DFT results

formula, symmetry, case, theory, result
ZnGeN2, No. 166, (10-10) in-plane biaxial strain of +1.5%, PBEsol, unit-cell parameter a 2.950 Å; cell parameter along the c axis 15.30 Å; crystallographic density D_x 7.095 g cm⁻³; mean nearest-neighbor separation 2.064 Å; shortest N nearest-neighbour distance 2.025 Å; first-shell N bond distance (max.) 2.265 Å
Nb2Cr2CN, No. 99, (001) in-plane biaxial strain of -1.5%, LDA, volume 10.7 A^3/atom